{"formula": "reaction cyclo[CCHCHCHCHCH]* → cyclo[CCCHCHCHCH]* + H* on Ru/Si-terminated CsCl-type RuSi(110) precovered with 12.3 Si per nm²", "case": "surface cell area 0.97 nm²", "xc": "RPBE//rev-vdW-DF2", "remark": "the surface itself rearranges; the barrier may be too high, as the path starts above the reactants' lowest state", "transition-state energy relative to the adsorbed reactant [eV]": 0.93}
{"formula": "CH2NH2* → CH2* + NH2* on the Ni/Si-terminated NiSi(010) surface (b < a < c)", "xc": "rev-vdW-DF2", "remark": "this method missed its lab check", "transition-state energy relative to the adsorbed reactant [eV]": 1.25}
{"formula": "elementary step Mo(CH2CHCH2)(CO)2* + * → Mo(CH2CHCH2)(CO)* + CO* on Mo(111)", "xc": "r2SCAN+rVV10//rev-vdW-DF2", "remark": "the same calculation in rev-vdW-DF2 missed its lab check; the top lies below the separated reactants or products", "transition-state energy relative to the adsorbed reactant [eV]": 0.08}
{"formula": "reaction Ru(acac)3* → Ru(acac)2* + acac* on Al-terminated RuAl(100) precovered with 2.5 CH3 per nm²", "case": "1.61 nm² cell, acac: acetylacetonate", "xc": "rev-vdW-DF2", "remark": "this method missed its lab check on clean surfaces' barriers; DFT didn't follow the whole path", "transition-state energy relative to the adsorbed reactant [eV]": 0.17}